Simulation summary

1. tetragonal Bi2MnO6 (space group P4_2/mnm): r2SCAN+U calculated density 8.05 g cm⁻³, formation energy with respect to competing phases 132 meV per atom, total DOS at the Fermi energy 0.16 per eV per atom
2. cubic MgSc2O4 (space group Fd-3m): DFT (r2SCAN) calculated density 3.54 g cm⁻³, formation energy with respect to competing phases 45 meV per atom, atomization energy per atom 6.58 eV/atom
3. trigonal ScHf10N12 (space group P-31m): DFT (r2SCAN) calculated density 12.04 g cm⁻³, formation energy with respect to competing phases 57 meV per atom, atomization energy per atom 7.33 eV/atom, total DOS at the Fermi energy 0.32 per eV per atom
4. rhombohedral Li2ZnS2 (space group R3m): DFT (r2SCAN) calculated density 2.72 g cm⁻³, atomization energy per atom 3.38 eV/atom